DFT results

rev-vdW-DF2 run on MoSn4S10 (P-3m1) finished: formation energy per atom = -0.51 eV atom⁻¹
PET-OMat-S (machine-learned potential) run on V3Ag (Pm-3m) finished: formation energy per atom = 0.36 eV atom⁻¹
PET-OMat-S (machine-learned potential) run on Pd12 Ta1 (#204) finished: formation energy per atom = -0.14 eV atom⁻¹
rev-vdW-DF2 run on Se2 Te2 Ti1 Zr1 (#156) finished: formation energy per atom = -1.02 eV atom⁻¹
GGA-PBEsol run on Cr1 Ga1 (#198) (remark: not the ground state; doubtful) finished: formation energy per atom = 0.19 eV atom⁻¹
WC run on Hg1 Pt2 Sc1 (#123) finished: formation energy per atom = -0.73 eV atom⁻¹
r²SCAN run on Ag2 Hg1 Pb1 S2 Te2 (#5) finished: formation energy per atom = -0.15 eV atom⁻¹
HSE run on MgLaNi2Al2 (P-3m1) (remark: doubtful: it includes the strain energy of another functional's geometry) finished: formation energy per atom = -0.46 eV atom⁻¹
PET-OMAD-S (machine-learned potential) run on Cu2 Mo2 Nb3 (#160) finished: formation energy per atom = 0.32 eV atom⁻¹
PET-OMat-S (machine-learned potential) run on Ag1 Al8 Ni6 Pt1 (#65) finished: formation energy per atom = -0.61 eV atom⁻¹
GGA-PBEsol run on Ga3 Mg3 O14 Sb1 Si2 (#150) finished: formation energy per atom = -2.33 eV atom⁻¹
PET-MAD-S 1.6 (machine-learned potential) run on As1 Cs4 I1 (#74) finished: formation energy per atom = -0.90 eV atom⁻¹
r2SCAN+D3(BJ) run on S2 Sc2 Se1 (#166) finished: formation energy per atom = -2.11 eV atom⁻¹
r²SCAN run on Fe5 Ni6 Sn1 (#12) finished: formation energy per atom = -0.05 eV atom⁻¹
DFT-LDA run on hafnium disulphide (#166) (remark: doubtful: it includes the strain energy of another functional's geometry) finished: formation energy per atom = -1.86 eV atom⁻¹
GGA-PBEsol run on Ce4 Ir1 S2 Se1 (#10) finished: formation energy per atom = -1.57 eV atom⁻¹
vdW-DF3-opt2 run on SrAu3Ga (I4mm) (remark: doubtful: it includes the strain energy of another functional's geometry) finished: formation energy per atom = -0.55 eV atom⁻¹
mBEEF run on Cu3 Nb1 (#225) finished: formation energy per atom = 0.08 eV atom⁻¹
GGA-PBEsol run on C4H7BrAtNS2 (#9) (remark: doubtful: the cell isn't fully relaxed) finished: formation energy per atom = -0.17 eV atom⁻¹
GGA-PBEsol run on YBiO4 (I41/amd) finished: formation energy per atom = -1.93 eV atom⁻¹
OFR2 run on C4 Mo1 Nb6 Ta1 (#156) (remark: doubtful: it includes the strain energy of another functional's geometry) finished: formation energy per atom = -0.56 eV atom⁻¹
PET-OMat-S (machine-learned potential) run on In2AlNAs2 (Imm2) finished: formation energy per atom = -0.16 eV atom⁻¹
r²SCAN run on Co1 Ir1 Ru1 Ti1 (#216) finished: formation energy per atom = -0.20 eV atom⁻¹
r2SCAN+rVV10 run on Cu1 Ni1 Y1 (#51) finished: formation energy per atom = -0.28 eV atom⁻¹